| Formula | Symmetry | Case | Theory | Remark | Computed band gap [eV] | experiment |
|---|---|---|---|---|---|---|
| FeSi-type CoSi | - | - | HISS | - | 0.00 | - |
| AuAlO2 | R3m | - | HSE06 | - | 0.00 | - |
| Zn2InAs2 | I4/mmm | - | HSE06 | - | 0.00 | - |
| LiBa4TaNb2O12 | I4/mmm | - | GW (G₀W₀@r2SCAN) | - | 4.19 | - |
| cubic perovskite KNbO3 | - | - | HSE06 | - | 2.84 | - |
| BaSrScRuO6 | F-43m | - | PBEsol | not the ground state | 0.00 | - |
| Mo3Pt2Cu3 | R32 | - | LDA | - | 0.00 | - |
| LiZrIrSn | P42/mmc | - | HSE06 | - | 0.00 | - |
| gamma-TiAl | - | applied [110]–[001] shear of +1.5% | HSE03 | - | 0.00 | unstrained TiAl (phase not stated): band gap 0 eV (metallic, no gap) |
| Co6PtNi5 | Immm | - | PBEsol+DMFT | - | 0.00 | - |
| VMo2Mn6Si3 | C2/m | - | HSE06 | - | 0.00 | - |
| LuAgMo2O8 | P-3m1 | - | rev-vdW-DF2 | - | 3.36 | LuAgMo2O8 (scheelite-type, I41/a): band gap 3.08 eV |
| GaS | Pnnm | relaxed from the Pnnm structure | HSE06 | - | 3.04 | GaS (P63/mmc): band gap 2.5 eV |
| ZrSPo | Pnma | under uniaxial strain of +2% in the [100] direction | r2SCAN+rVV10 | - | 0.00 | - |
| Zn2HfSiO6 | R3 | - | r²SCAN | - | 4.07 | - |
| Cu7PtIn | Imm2 | - | TM | - | 0.00 | - |